We ran r²SCAN on La2FeCoSi2 [P-4m2] and found that its density of electronic states g(E) within roughly 0.4 eV on either side of the Fermi level is 0.487 states/eV per atom.